Calculated properties

AlGaMg2Se3Te2 (C2/m, #12)
functional: rev-vdW-DF2
Mg2Ga2Te2Se3–Mg2Al2Te2Se3 mixing energy (P-3m1 endmembers as reference): -0.868 meV per atom

AlGa3Mg4Se6Te4 (Cm, #8)
functional: HSE06+D3(BJ)
remark: doubtful: it includes the strain energy of another functional's geometry
Mg2Ga2Te2Se3–Mg2Al2Te2Se3 mixing energy (P-3m1 endmembers as reference): 0.320 meV per atom